Calculations on Y2InSn2 [P4/mbm] with DFT (r2SCAN) yield a DOS at E$_F$ with SOC of 0.49 per eV per atom.